Calculated properties

compound, space group, case, method, remark, result
VMn3Te8, R-3m, "two-dimensional crystal, 1 layer", PBEsol+DMFT, -, largest long-lived d-shell local moment in the paramagnetic state 3.186 Bohr magnetons; maximum instantaneous local moment of a d shell 3.401 Bohr magnetons
Sc2Zr3Ni2, C2/m, "(001) surface, 15.0 Å film", r2SCAN, -, calculated band-gap energy 0.00 eV
(010) Ca5LaN4 surface, C2/m, 3.6 Å film, WC, -, workfunction 0.72 eV
CoAg2Cu, R3m, -, PBEsol, -, density of states within about 0.2 eV of the Fermi energy 0.730 states/eV per atom; average vF 4.086 10⁵ m/s; spin polarization P close to the Fermi level -59.66 %; Voigt–Reuss–Hill shear modulus 48.69 GPa; Young's modulus E in the Hill approximation 131.6 GPa; C11 244.4 GPa
MnMoPtNi, Pmmm, -, WC, doubtful, net magnetic moment μ 0.26 μB/atom
Hf2Ta5NbC6, R3m, far pair, HSE06, doubtful: it includes the strain energy of another functional's geometry, pair binding energy (negative = bound) -0.042 eV
VNICl3, -, "S substituting for Cl (site 3 of 3) in a sheet, 8.33% S", optPBE-vdW, doubtful, VBM depth below vacuum 6.68 eV
(100) Ta3Pd surface, Cmmm, 6.9 Å film, r2SCAN+SOC, -, calculated band-gap energy 0.00 eV
MgZnS2, Pnma, "(001) surface, 6.9 Å film", HISS, -, calculated minimum direct band gap 4.377 eV
LaPt4CuGa2, R-3m, "point defect Zn_Ga, 1 in 8", optB88-vdW, doubtful: it includes the strain energy of another functional's geometry, energy of substitution 0.42 eV
Pt10NiPd, Cm, -, LDA, -, net magnetic moment μ 0.13 μB/atom
Co2HfSiGe, Cmcm, -, r2SCAN, -, "density of states within about 0.4 eV of the Fermi energy 0.537 states/eV per atom; energy of mixing ΔE_mix (reference states: Co2HfSi2 and Co2HfGe2, both in space group I4/mmm) 1.226 meV/atom"
MnGa, R-3m, "point defect Pb_Ga (site 2 of 3), 1 in 13", PBEsol, doubtful, net spin magnetization integrated over the cell 21.67 Bohr magnetons
(100) Sc4SiPS2 surface, I-4m2, 7.9 Å film, HISS, doubtful, density of states within about 0.2 eV of the Fermi energy 0.222 states/eV per atom
InSb2Se3, P-3m1, "neutral Sb vacancy (3-fold site), 48-atom cell", LDA, -, maximum local spin moment 0.208 Bohr magnetons
(11-20) Ga4NP2Sb surface, P3m1, 5.7 Å film, r2SCAN+D3(BJ)-ATM, -, calculated band-gap energy 0.95 eV
LiCaCl3, R3c, "neutral point defect Va_Ca, 40-atom cell", HSE06, -, calculated largest spacing between adjacent energy levels near the Fermi level 6.609 eV; calculated energy separation between the highest filled and lowest empty states 0.023 eV; net spin magnetization integrated over the cell 2 Bohr magnetons; maximum local spin moment 0.313 Bohr magnetons
GaMoO4F, P4/nmm, "(100) surface, 13.6 Å film", PET-MAD-S 1.6 (machine-learned potential), -, surface energy γ 0.51 J/m^2
Nb3V3Pt2, R32, "(10-10) surface, 6.1 Å film", MACE-MPA-0 (machine-learned potential), -, surface energy γ 2.30 J/m^2
ordered MoSSe0.5Te0.5, -, "point defect P_Se in a sheet, 1 in 6", r2SCAN, doubtful, VBM depth below vacuum 5.16 eV
ordered In0.25Ga0.125Al0.625N, Cm, -, LDA, -, calculated largest spacing between adjacent energy levels near the Fermi level 1.958 eV; calculated energy separation between the highest filled and lowest empty states 1.958 eV
Y3C, -, "(11-20) slab, about 7 Å thick, with La for the outermost Y", r2SCAN, -, workfunction 2.50 eV
ordered In0.5Ga0.5Te0.5S0.5, Pm, -, PET-OMAD-S+D3(BJ) (machine-learned potential), -, mean atomic volume 26.2 Å3/atom
CsRbFeH4, I-4m2, -, r2SCAN+rVV10, -, net magnetic moment μ 0.29 μB/atom
SrIn2SnO6, -, "(11-20) film, about 11 Å thick (on the ordered crystal's own axes), with S for the outermost O", HSE06, -, VBM depth below vacuum 7.17 eV
Hf2TiCrN4, I-4m2, -, HSE06, doubtful: it includes the strain energy of another functional's geometry, formation energy -1.48 eV/atom
Mo2CoNi, P4/mmm, "neutral point defect Va_Mo, 32-atom cell", r2SCAN, -, density of states within about 0.4 eV of the Fermi energy 0.794 states/eV per atom; spin polarization P close to the Fermi level 7.15 %; net spin magnetization integrated over the cell 7.298 Bohr magnetons; maximum local spin moment 1.378 Bohr magnetons
Ga7P4As3, Cm, "point defect S_As (site 2 of 3), 1 in 9", PET-OMat-S (machine-learned potential), -, energy of substitution -0.21 eV
ordered AlSb0.75P0.25, P-43m, "neutral point defect Al_i, 32-atom cell", HSE06, doubtful, net spin magnetization integrated over the cell 0.250 Bohr magnetons; maximum local spin moment 0.006 Bohr magnetons
TiCo5, Cmmm, -, MACE-MPA-0 (machine-learned potential), -, mean atomic volume 11.6 Å3/atom
(010) Hg3SSe2 surface, Cc, 6.4 Å film, PBEsol, -, calculated band-gap energy 0.68 eV
In4AsSb3, P-1, -, r2SCAN, -, density of states within about 0.4 eV of the Fermi energy 0.527 states/eV per atom